crystal  space group  method  remark  result
Sr2Zn2Ga3  C2/m  r²SCAN  -  elastic tensor component C46 4.8 GPa
LaCo2AlC  Cmcm  r²SCAN  -  elastic tensor component C44 40.5 GPa; elastic tensor component C55 84.1 GPa; elastic tensor component C66 56.7 GPa
BiGaAl2S6  C2/c  r2SCAN+rVV10  -  elastic tensor component C46 -0.9 GPa
red copper oxide  Cmcm  r²SCAN  elastically unstable  elastic tensor component C44 23.0 GPa; elastic tensor component C55 6.8 GPa; elastic tensor component C66 -2.5 GPa
potassium heptafluoroprotactinate(V)  C2/c  r²SCAN  -  elastic tensor component C46 -1.0 GPa
Mg2MnWO6  R3  r2SCAN+U  -  elastic tensor component C15 4.3 GPa
Co5Si  Pmmn  r²SCAN  -  elastic tensor component C11 263 GPa; elastic tensor component C12 174 GPa; elastic tensor component C13 157 GPa; elastic tensor component C22 343 GPa; elastic tensor component C23 51.0 GPa; elastic tensor component C33 366 GPa
Tl9SmTe6  I4/m  r2SCAN+rVV10  -  elastic tensor component C11 54.0 GPa; elastic tensor component C12 21.5 GPa; elastic tensor component C13 20.5 GPa; elastic tensor component C33 45.4 GPa; elastic tensor component C44 17.0 GPa; elastic tensor component C66 16.1 GPa
CsCl-type calcium monotelluride  -  r2SCAN+rVV10  elastically unstable  elastic tensor component C11 131 GPa; elastic tensor component C12 1.3 GPa; elastic tensor component C44 -1.6 GPa
NiRhSe4  P2/m  r2SCAN+rVV10  -  elastic tensor component C11 71.4 GPa; elastic tensor component C12 31.8 GPa; elastic tensor component C13 39.5 GPa; elastic tensor component C22 160 GPa; elastic tensor component C23 66.1 GPa; elastic tensor component C33 150 GPa
HfRuPtCu  Pmmm  r²SCAN  -  elastic tensor component C11 284 GPa; elastic tensor component C12 197 GPa; elastic tensor component C13 184 GPa; elastic tensor component C22 283 GPa; elastic tensor component C23 145 GPa; elastic tensor component C33 314 GPa
Ba3SeF3  R-3  r2SCAN+rVV10  -  elastic tensor component C15 3.8 GPa